DFT results

DFT-PBEsol predicts that PbSnCdTe3 (space group I4mm) has a formation enthalpy of -0.29 eV atom⁻¹.